| Compound | Space group | Case | Method | Remark | Result |
|---|---|---|---|---|---|
| cubic Br3PSr3 | Pm-3m | - | r2SCAN+D3(BJ)-ATM | - | lowest optical phonon at the zone centre (negative if imaginary) 31.20 cm⁻¹; mean electronic relative permittivity 4.197; long-wavelength refractive index (mean over directions) 2.049; birefringence (extraordinary less ordinary index) 0.000 |
| L12 AlPt3 | - | - | optB86b-vdW | - | lowest optical phonon at the zone centre (negative if imaginary) 97.04 cm⁻¹ |
| orthorhombic chromium molybdenum ruthenium silicide (CrMo2Ru6Si3) | Immm | - | r²SCAN | doubtful: it relaxed to a cell whose proportions differ from the given one's by over 8% | lowest optical phonon at the zone centre (negative if imaginary) -67.07 cm⁻¹ |
| monoclinic germanium disulphide | P2_1/c | on the lattice of SiS2 | PET-OMAD-S+D3(BJ) (machine-learned potential) | - | lowest optical phonon at the zone centre (negative if imaginary) 61.54 cm⁻¹ |